{"compound": "product complex of the gas-phase ligand exchange Ir(acac)(CO)2 + SiH3N(CH3)2 → Ir(N(CH3)2)(CO)2 + SiH3OC(CH3)(CHC(CH3)(O))", "system": "singlet; acac: acetylacetonate", "method": "ωB97M-V//ωB97X-D3(BJ)", "remark": "not checked against measurements", "enthalpy minus the summed enthalpies of the isolated reactants, all at 298 K [kJ mol⁻¹]": 69.3}
{"compound": "reaction Si(CH3)2(N(C(CH3)(NCH3))(CH3))* → Me-amd* + Si(CH3)2* on Ni(111)", "system": "Me-amd: N,N'-dimethylacetamidinate", "method": "r²SCAN+rVV10//rev-vdW-DF2", "remark": "the same calculation in rev-vdW-DF2 missed its lab check", "barrier height from the adsorbed reactant to the transition state [eV]": 0.37}
{"compound": "Ti2AlC", "space_group": "#194", "system": "H at a vacancy trap on the Al sublattice, H coordinated by 3 Ti", "method": "r2SCAN", "remark": "not checked against measurements", "vacancy trapping energy of interstitial hydrogen neglecting zero-point energy (positive when trapping is favorable) [eV]": 0.73, "interstitial H–vacancy binding energy including zero-point energy (positive = attractive) [eV]": 0.77}
{"compound": "ZnF2(110)", "system": "reaction Zn(C2H5)* + F* + Zn(C2H5)2(g) → Zn(C2H5)2* + ZnF(C2H5)(g) at a top Zn atom (originally bonded to 5 F), cell area 1.65 nm²", "method": "HSE06-D3(BJ)//r²SCAN+rVV10", "remark": "not checked against measurements; a state may be metastable", "ΔE of ligand uptake [eV]": 1.54}
{"compound": "adsorbed ClF3 on 4H-SiC(0001):H with every surface Si site bearing one H", "system": "molecular adsorbate, areal density 1.02 nm⁻²", "method": "HSE06-D3//r²SCAN+rVV10", "remark": "not checked against measurements; at best metastable, as a reacted form is lower in r2SCAN+rVV10", "Ead (negative values indicate attraction to the surface) [eV]": -0.23}
{"compound": "amorphous InGaZnO4 of low density (5.53 g/cm³)", "system": "O atom (bonded to 1 In, 1 Ga and 1 Zn; 3.24 Å from the defect) at interstitial H (charge -1; as a hydroxyl; nearest metals Ga at 2.4 Å, Ga at 2.5 Å, Zn at 2.5 Å, Zn at 2.7 Å and In at 2.9 Å)", "method": "r2SCAN", "remark": "such values missed their lab check; a learned potential made the glass; metals trap two of the electrons, and in HSE06 such forms are almost never as stable as charge +1; includes a lasting rearrangement of the glass", "¹⁷O quadrupole coupling constant (C_Q) [MHz]": 5.07, "quadrupolar asymmetry": 0.39}
{"compound": "clean α-Al2O3(0001)", "system": "surface Al atom (bonded to 3 O, and to O of the adsorbate; 0.5 Å above the adsorbate-free surface's top heavy atom) beside reacted EtCOOH (split into C3H5O2 (on Al) and H (on O)), coverage 0.73 × 10¹⁴ cm⁻²", "method": "HSE06 ΔSCF on r²SCAN+rVV10 geometries", "remark": "its calibration, in a metal, may not carry over; other products may be lower", "Al 2p3/2 BE (vs. E_vac of the adsorbate-free surface, one-point calibration to experiment) [eV]": 78.70}
{"compound": "bare (111)-oriented copper surface", "system": "I atom (bonded to 3 Cu of the surface) of reacted SiH2I2 (split into H2ISi (on Cu) and I (on Cu)), coverage 1.14 × 10¹⁴ cm⁻²", "method": "r²SCAN ΔSCF on r²SCAN+rVV10 geometries", "remark": "its lab check passed, but had no case like this; other products may be lower", "I 3d5/2 core-electron binding energy (CEBE) from EF on a scale anchored to one measured line [eV]": 619.39}
{"compound": "reaction NbF2Cl2(g) + e⁻ → NbFCl2⁺(g) + F(g) + 2e⁻", "method": "B2GP-PLYP-D3(BJ)//ωB97X-D3(BJ)", "remark": "not checked against measurements", "thermochemical threshold at 0 K [eV]": 13.70}
{"compound": "Ca-substituted perovskite BaTiO3 (2 Ca on Ba sites per 8 formula units)", "system": "stress-free P4mm structure, one SQS configuration", "method": "HSE06 on r²SCAN+rVV10 geometries", "remark": "not checked against measurements", "calculated bandgap energy [eV]": 3.42}
{"compound": "In-Ga-Zn oxide (amorphous, 1:3:2 metal atomic ratio)", "system": "O atom (bonded to 3 Ga at 1.84 to 1.91 Å), melt-quench model no. 2, without defects", "method": "HSE06 on r²SCAN geometries", "remark": "such values missed their lab check; a learned potential made the glass", "¹⁷O quadrupole coupling constant (C_Q) [MHz]": 5.44}
{"compound": "zinc(II) selenide (ZnSe)", "space_group": "#216", "system": "slip by 1/2[1-10] on the (111) plane, on the shuffle plane, slip plane stretched equibiaxially by 2%", "method": "r2SCAN", "remark": "not checked against measurements", "unstable stacking energy, atoms relaxed laterally as well as along the fault normal [mJ/m²]": 785, "position of the unstable stacking fault as a fraction of the slip vector (normal and lateral relaxation)": 0.5}
{"compound": "c-indium sesquioxide", "system": "Fe interstitial defect (Fe(i)), charge state +2, 4 unpaired electrons, free-carrier scattering neglected, defect concentration 1 × 10²⁰ cm⁻³", "method": "r²SCAN + T-matrix and Boltzmann transport", "remark": "this method missed its lab check on dopants that give free carriers; the defect's scattering is probably a little low; leaves out scattering by the defect's spin or reorientation; may not be converged in the phonon mesh; rough, as an atom is too loosely held to be harmonic", "lattice contribution to the thermal conductivity at 200 K [W/m-K]": 11.0, "lattice contribution to the thermal conductivity at 400 K [W/m-K]": 6.47, "lattice contribution to the thermal conductivity at 600 K [W/m-K]": 4.81}
{"compound": "the gas-phase dissociation NiMe → Ni + CH3", "method": "B2GP-PLYP-D3(BJ)//ωB97X-D3(BJ)", "remark": "not checked against measurements; the double hybrid and the other functionals disagree; spin-contaminated", "bond dissociation energy at 0 K [eV]": 1.63}
{"compound": "gas-phase reaction SnMe3(SiH3) → SnMe3 + SiH3", "method": "r²SCAN-D4//PBE0-D3(BJ)", "BDE_298 [kJ mol⁻¹]": 259.5}
{"compound": "diamond-cubic germanium", "space_group": "#227", "system": "vacancy–vacancy complex (VGe–VGe), at the measured lattice, charge -3, spin 1/2, about C1 symmetry, nucleus: Ge with 3 Ge at 2.48 to 2.50 Å, 3.34 Å from the atom with the most spin", "method": "HSE06", "remark": "probably depends on the cell's size; sensitive to the k-mesh; rough, as it's sensitive to the k-mesh; the isotropic part lacks core polarization", "isotropic hyperfine coupling A_iso of the ⁷³Ge nucleus [MHz]": -86.6, "⁷³Ge dipolar hyperfine constant T (A∥ = a_iso + 2T) [MHz]": -4.22}
{"compound": "an isolated pair of neutral He and S atoms", "system": "lowest electronic state found", "method": "scalar-relativistic r²SCAN", "HOMO energy at 0.6 Å [eV]": -7.71, "HOMO energy at 0.7 Å [eV]": -7.57, "HOMO energy at 0.8 Å [eV]": -7.43, "HOMO energy at 0.9 Å [eV]": -7.28, "HOMO energy at 1 Å [eV]": -7.13, "HOMO energy at 1.1 Å [eV]": -7.00}
{"compound": "In-Ga-Zn oxide (amorphous, 5:1:6 metal atomic ratio)", "system": "O atom (neighbours Ga at 1.92 Å (which has 4 O), Zn at 2.16 Å (4 O), In at 2.20 Å (5 O), In at 2.25 Å (5 O)), undefected host, quenched structure no. 2, broadening width 1 eV, energies corrected to reproduce the experimental peak in ZnO", "method": "LAK with a full core hole on r²SCAN geometries", "remark": "not checked against measurements; a learned potential made the glass", "O K-edge peak absorption cross section (single peak) [Mb]": 1.26}
{"compound": "electron-impact dissociative attachment of PtCl3 gas forming PtCl2 and Cl⁻", "method": "r²SCAN-D4//ωB97X-D3(BJ)", "remark": "not checked against measurements", "thermochemical threshold at 0 K [eV]": -1.57}
{"compound": "low quartz (silicon dioxide)", "system": "Mg–N complex (MgSi–NO), charge -1, spin 1, about C1 symmetry, nucleus: O with 2 Si at 1.60 to 1.62 Å, 2.71 Å from the atom with the most spin", "method": "r²SCAN on HSE06 geometries", "remark": "in a test radical the isotropic part was over 25% off the all-electron value", "a_iso(¹⁷O) [MHz]": -4.62, "¹⁷O anisotropic HFCC A_aniso (A∥ = A_iso + 2A_aniso) [MHz]": -1.37}
{"compound": "Σ31 (7-32)[11-2] symmetric tilt grain boundary in bcc Ta", "method": "LAK + Landauer transport", "remark": "the same calculation in r2SCAN missed its lab check", "specific resistance [fΩ m²]": 0.715, "mean electron reflection probability [%]": 54.2, "Landauer conductance divided by cross-sectional area [×10¹⁵ S/m²]": 0.7582}
{"compound": "adsorbate-free Si(001)-(2x1)", "system": "band of the antisymmetric deformation of SiH3 bonded to Si (2 modes per cell) at the reacting site after the step SiH4(g) → SiH3* + H* (at the two atoms of one dimer (bare Si and bare Si)), simulation cell of 2.4 nm²", "method": "r²SCAN+rVV10", "remark": "not checked against measurements; this method's intensities are noisy on Si and Ge, and weak ones by twofold or more; the product may have lower forms", "surface-normal component of the infrared intensity per cell [km/mol]": 2.7}
{"compound": "scission of surface-bound CCCC to 2 surface C2 on the silicon-terminated (112) facet of tetragonal MoSi2", "method": "harmonic transition-state theory on r²SCAN+rVV10//rev-vdW-DF2", "remark": "the same calculation in rev-vdW-DF2 missed its lab check on barriers; the saddle has no imaginary mode on a rigid slab; the surface itself rearranges; the barrier may be too low, as DFT didn't follow the whole path", "lg(k_fwd/s⁻¹) at 200 °C": -5.8, "lg(k_fwd/s⁻¹) at 300 °C": -2.3, "lg(k_fwd/s⁻¹) at 400 °C": 0.2, "log10 of the reverse rate coefficient in s⁻¹ per surface site at 300 °C, for unit coverages of the reacting species": 5.3}
{"compound": "amorphous InZnO_x (In/Zn = 1/3)", "system": "O atom (bonded to 1 In and 3 Zn; to 1 In and 2 Zn without the defect; 2.68 Å from the defect) at interstitial H (charge -1; as H on metal; nearest metals Zn at 1.7 Å, In at 1.9 Å, Zn at 2.6 Å, Zn at 2.8 Å and Zn at 3.2 Å)", "method": "r2SCAN", "remark": "such values missed their lab check; a learned potential made the glass; usually not the lowest form at this charge", "¹⁷O quadrupole coupling constant (C_Q) [MHz]": -1.91, "quadrupolar asymmetry": 0.89}